compound; theory; remark; result
the reaction CH2CCHCCH2* → CH2CCH* + CH2C* on Al/Sc-terminated Al3Sc(111); r2SCAN+rVV10//rev-vdW-DF2; the same calculation in rev-vdW-DF2 missed its lab check; activation barrier from the adsorbed reactant 1.20 eV
the reaction cyclo[CH2CH2CH2CHCH]* → cyclo[CH2CH2CHCHCH]* + H* on Rh(211); rev-vdW-DF2; this method missed its lab check; "activation barrier from the adsorbed reactant 0.23 eV; energy of the transition state relative to the gas-phase reactant -1.65 eV"
cyclo[CH2CH2CHCHCH](ad) → HCp(ad) + H(ad) on Mo3Si(110) (Si-terminated); optB88-vdW//rev-vdW-DF2; the same calculation in rev-vdW-DF2 missed its lab check; activation barrier from the adsorbed reactant 0.94 eV
HCO* → CH* + O* on Al/Ni-terminated NiAl(110); optB88-vdW//rev-vdW-DF2; the same calculation in rev-vdW-DF2 missed its lab check; activation barrier from the adsorbed reactant 0.59 eV
the reaction COH* → OH* + C* on Mo/Si-terminated tetragonal MoSi2(110); RPBE//rev-vdW-DF2; -; activation barrier from the adsorbed reactant 1.04 eV
formation of cyclo[CH2CH2CH2CH2CHCH]* and H* from cyclo[CH2CH2CH2CH2CH2CH]* on the Ru(0001) facet; optB88-vdW//rev-vdW-DF2; the same calculation in rev-vdW-DF2 missed its lab check; activation barrier from the adsorbed reactant 0.39 eV
CH3N(ads) → CH3(ads) + N(ads) on the Ni(111) surface; r2SCAN+rVV10//rev-vdW-DF2; the same calculation in rev-vdW-DF2 missed its lab check; activation barrier from the adsorbed reactant 1.70 eV
cleavage of chlorine from surface-bound SiCl2I2, with SiClI2 and Cl both staying adsorbed, on NiSi2(111) terminated by silicon; RPBE//rev-vdW-DF2; "a lower path, on which other bonds change too, may exist; the reactant is unbound in this method, so this means little"; activation barrier from the adsorbed reactant 0.93 eV
reaction Ti(N(CH3)2)4* → Ti(CH3NCH2)(N(CH3)2)3* + H* on Al-terminated γ-TiAl(110); optB88-vdW//rev-vdW-DF2; "the same calculation in rev-vdW-DF2 missed its lab check; DFT didn't follow the whole path"; "activation barrier from the adsorbed reactant 1.28 eV; energy of the transition state relative to the gas-phase reactant -0.46 eV"
AlHF* → AlF* + H* on Al/Co-terminated CoAl(110); rev-vdW-DF2; this method missed its lab check; activation barrier from the adsorbed reactant 0.01 eV
COH* → OH* + C* on Si-terminated CoSi2(111); optB88-vdW//rev-vdW-DF2; the same calculation in rev-vdW-DF2 missed its lab check; activation barrier from the adsorbed reactant 0.88 eV
CH3NH2* -> CH2NH2* + H* on IrSi(011) with Si termination, in the b < a < c setting; RPBE//rev-vdW-DF2; -; "activation barrier from the adsorbed reactant 1.72 eV; energy of the transition state relative to the gas-phase reactant 0.79 eV"